LDA gives the (100) face of tetragonal Ru$_{4}$PrB$_{4}$ (P4$_{2}$/n) a surface energy γ of 2.59 J m-2.

PBEsol predicts that the (101) surface of PtHg2 (P4/mmm) has a WF of 4.63 eV.

rev-vdW-DF2 predicts that LiGe2As2 (R-3m) has an enthalpy of formation of -0.19 eV atom⁻¹.

r²SCAN+U gives orthorhombic FeSrBa$_{4}$Sb$_{2}$O$_{12}$ (Aea2) a magnetic moment per atom of 0.00 μB/atom.